DFT results

crystal	symmetry	theory	result
delta-Ti3Hg	-	DFT (r2SCAN)	plasma energy 3.12 eV; square root of the mean-square Fermi velocity 3.38 ×10⁵ m/s; λ × ρ_0 18.6 ×10⁻¹⁶ Ω m²; spin polarization of the current 44 %
HoNiC2	Amm2, #38	DFT (r2SCAN)	spectral position of the reflectivity minimum 430 nm; R at the reflectance dip 32 %
VP2O6	C2/c	hybrid DFT (HSE06)	calculated smallest valence-to-conduction band separation at the same k-point 4.16 eV
Ca4Mg3H14	P-62m, #189	DFT (r2SCAN)	compression modulus 50 GPa